r2SCAN shifted to the HSE06 gap gives Ba2ScNpO6 in C2/m an onset of direct absorption at 1 per μm of 3.15 eV, a calculated onset above band gap of 0.38 eV, an onset of direct absorption at 10 per μm of 5.15 eV, a direct absorption at 589 nm of 0.00 per μm and an efficiency of an ideal solar cell 0.5 μm thick by direct absorption of 3.5 %.